Simulation summary

[r²SCAN+rVV10] KNb₂Cl₁₁ (P1̄): principal EFG component Vzz at the K site = -0.54 ×10²¹ V/m², potassium electric field gradient (EFG) asymmetry parameter = 0.58, magnitude of e²qQ/h at the K site = 0.789 MHz, frequency of the uppermost K NQR line = 0.416 MHz